| compound | space group | system | theory | remark | result | experiment |
|---|---|---|---|---|---|---|
| Al₃GaB₂N₆ | P3m1, #156 | under 2.5 GPa pressure | DFT (PBEsol) | - | hole effective mass mh* harmonically averaged over directions 0.834 m_0 | - |
| Na2H2Te | C2/c | - | sX-LDA | - | calculated lowest direct bandgap 3.179 eV | - |
| In₂AlGa₃Hg₂ | Immm, #71 | - | hybrid DFT (HSE06) | - | formation energy per atom 0.08 eV per atom | - |
| MnCs₂Br₄ | I4/mmm, #139 | - | DFT (PBEsol) | not the ground state | C33 32.59 GPa; C44 3.75 GPa; maximum spin magnetic moment on a single atom 4.492 Bohr magnetons; ν (Hill average) 0.320; longitudinal sound speed in the polycrystalline material 2.533 km/s; aggregate shear-wave velocity VS 1.304 km/s | - |
| B20 CoSi | P2₁3, #198 | - | DFT (r2SCAN) | - | unit cell dimension a 4.383 Å; theoretical density 6.864 g/cm³; mean nearest-neighbour (NN) spacing 2.293 Å; shortest Si–neighbor distance in the first coordination shell 2.293 Å; longest Si bond length in the first coordination shell 2.712 Å | a = 4.447 Å (FeSi type (B20), X-ray diffraction), density = 6.65 g/cm³ (cubic) |
| Ti2Nb2CN | P3m1 | - | vdW-DF-C09 | - | density of states within about 0.2 eV of the Fermi energy 0.726 states/eV per atom | - |
| Ta4Rh4As3P | Pm | - | hybrid DFT (HSE06) | - | formation energy per atom -0.78 eV per atom | - |
| Fe6InGaB | P-6 | no spin | hybrid DFT (HSE06) | - | density of states within about 0.2 eV of the Fermi energy 0.592 states/eV per atom | - |